DFT results

With HISS, we obtain for interstitial H near the interface of SiO2 on Si0.5Ge0.5(001) strained to Si (1.1 Å into the amorphous SiO2 from interface 2, bonded to 2 Si at charge +1, bonded to 1 Si at charge -1) (remark: one site in one model; its rebonding leaves an atom further out short of a bond; its depth differs with its charge; the same calculation in HSE06 missed its lab check) an effective correlation energy U_eff at charge state 0 of 0.18 eV.
With HSE06 hybrid DFT, we obtain for V_Ga near the Al₂SiO₅/GaN(0001) interface (depth 0.8 Å in GaN, interface 1 = Ga-polar (0001) GaN meeting Al₂SiO₅, 3 N + 1 O nearest neighbours) (remark: one site in one model; this method missed its lab check) an effective correlation energy U_eff at charge state -2 of 0.70 eV.
Calculations on interstitial O near the interface of SiO₂ with the polar 4H-SiC faces, (0001) and (000-1) (0.7 Å into the amorphous SiO2 from interface 1, the Si face, (0001), of 4H-SiC against SiO2, bonded to 1 C + 1 Si at charge +2, bonded to 1 Si at charge -2) with HSE06 hybrid DFT (remark: one site in one model; this method missed its lab check) yield an effective correlation energy U_eff at charge state +1 of -0.22 eV, an effective correlation energy U_eff at charge state 0 of 3.48 eV and an effective correlation energy U_eff at charge state -1 of -0.65 eV.
Calculations on interstitial-type O defect near the boundary of non-crystalline ZrO₂ on non-crystalline Al₂O₃ (0.9 Å from interface 1 in a-Al₂O₃, coordinated by 2 Al and 1 Zr in the +2 charge state and by 3 Al in the -2 charge state) with r2SCAN meta-GGA (remark: one site in one model; the defect moves or rebonds away from this site; not converged with the cell's size; the same calculation in HSE06 missed its lab check) yield an effective correlation energy U_eff at charge state +1 of -0.16 eV.
Calculations on N_O near the Al₂O₃/GaN(0001) interface (Al₂O₃/GaN interface #2 (N-polar, (0001̄)), 4.6 Å on the amorphous Al₂O₃ side, bonded to 3 Al) with r2SCAN meta-GGA (remark: one site in one model; the same calculation in HSE06 missed its lab check) yield an effective correlation energy U_eff at charge state 0 of 0.82 eV.
With r2SCAN+rVV10, we obtain for the O interstitial near the amorphous HfO₂/monolayer MoS₂ interface (0.1 Å into the monolayer MoS2 from interface 2, bonded to 3 Hf at charge +2, bonded to 3 Hf at charge -2) (remark: one site in one model; includes a wider rearrangement of the stack; the defect moves or rebonds away from this site; its depth differs with its charge; the same calculation in HSE06 missed its lab check) an effective correlation energy U_eff at charge state -1 of -1.48 eV.
Calculations on an Al vacancy near the interface of pseudomorphic Al0.5Ga0.5N on GaN(0001) (3.5 Å into the Al0.5Ga0.5N from interface 2, the N face, (000-1), of GaN against Al0.5Ga0.5N, at a site bonded to 4 N) with HISS (remark: one site in one model; the defect moves or rebonds away from this site; a broken-symmetry spin state; the same calculation in HSE06 missed its lab check) yield an effective correlation energy U_eff at charge state +1 of 0.96 eV.
Calculations on an O vacancy near the interface of a Hf₀.₅Zr₀.₅O₂ and SiO₂ bilayer on Si(001), Hf₀.₅Zr₀.₅O₂ outermost (bottom Si(001)/a-SiO₂ interface #4, 1.0 Å into the a-SiO₂, site bonded to 2 Si) with HSE06 hybrid DFT (remark: one site in one model; not converged with the cell's size; this method missed its lab check) yield an effective correlation energy U_eff at charge state +1 of -1.68 eV.